DFT results

formula & symmetry & case & method & remark & initial-state Cu 2p core-level binding-energy shift relative to the perfect crystal (single atom 3.5 Å from the defect center, lower value of the 2 inequivalent sites at that distance) [eV] & initial-state chemical shift of the copper 2p binding energy, referenced to the perfect lattice, for the atom with the higher value of 2 distinct kinds lying 3.5 Å from the centre of the defect [eV] & Cu 2p E$_B$(defective) − E$_B$(pristine) in the initial-state picture for an atom 4.1 Å from the defect centre [eV] & initial-state Cu 2p core-level binding-energy shift relative to the perfect crystal (single atom 4.3 Å from the defect center, lower value of the 2 inequivalent sites at that distance) [eV] & initial-state chemical shift of the copper 2p binding energy, referenced to the perfect lattice, for the atom with the higher value of 2 distinct kinds lying 4.3 Å from the centre of the defect [eV] & initial-state contribution to the Cu 2p XPS binding-energy shift from the pristine crystal, averaged over 2 atoms 4.4 Å from the defect centre [eV] \\
\hline
Cu2O & Pn-3m & Cl on O's site next to interstitial H, charge 0 & DFT (r2SCAN) & such values missed their lab check, which had only other elements & -0.51 & -0.44 & 0.14 & 0.00 & 0.18 & -0.02 \\